DFT results

HSE06 on r²SCAN geometries predicts that a Zn atom (bonded to 5 O; 2.81 Å from the defect) at interstitial H (charge +1; as a hydroxyl; nearest metals Zn at 2.4 Å, Zn at 2.5 Å, Ga at 2.6 Å, In at 2.8 Å and Zn at 2.8 Å) in amorphous InGaZnO4 quenched at 270 K/ps (remark: such values missed their lab check; a learned potential made the glass; includes a lasting rearrangement of the glass) has a zinc-67 quadrupolar coupling C_Q of 13.7 MHz.